Calculated properties

| Formula | Symmetry | Case | Method | Remark | Result |
|---|---|---|---|---|---|
| Bi2CuAgO4 | P-6m2 | on the lattice of Y2CuAgO4 | WC | doubtful: the gap is so narrow that the bands may be inverted | mean electron mass 0.38 m_e |
| ordered ZrI₂.₅Cl₀.₅ | Amm2 | - | rVV10 | - | shear modulus (Hill average) 9.16 GPa; Young's modulus (Hill average) 22.97 GPa; Poisson's ratio (Hill average) 0.254 |
| InSe | P6₃/mmc | wurtzite-type initial configuration | HSE06+D3(BJ) | doubtful: it includes the strain energy of another functional's geometry | energy relative to the P63/mmc structure 259.6 meV/atom |
| Na2TeF6 | P-31c | - | DFT-PBEsol | - | onset of strong absorption (10 per μm) 4.026 eV; reflectance at 589 nm 6.786 %; refractive index at 589 nm 1.705; extinction coefficient at 589 nm 0.000; refractive index at 193 nm 1.690; extinction coefficient at 193 nm 0.087 |
| pyrochlore V₂Y₂O₇ | - | under an applied pressure of 1.5 GPa | MACE-MPA-0 (machine-learned potential) | - | volume 11.7 Å³/atom |
| SnPbMgTe₃ | P3m1 | [0001] axis strained uniaxially by -3% | PET-OMat-S (machine-learned potential) | - | energy relative to the unstrained cell 3.700 meV/atom; uniaxial stress, positive in tension -1.170 GPa |
| Zn₈Y₃Ca | R3m | - | PET-OMAD-S (machine-learned potential) | - | bulk modulus 66 GPa |
| ordered Al₀.₈Ga₀.₂N | I-4m2 | - | HSE12 | - | calculated band gap 4.83 eV |